compound & functional & remark & result \\
\hline
cubic LaPd$_{3}$(111)/cubic Si(111) & r²SCAN+rVV10 & this method failed a lab check: work of separation & work of separation per unit area 2.88 J/m2 \\
YGe/Si(111) interface & r²SCAN with HSE06 band edges & - & Φ$_{Bn}$ 0.388 eV; Φ$_{Bp}$ 0.731 eV \\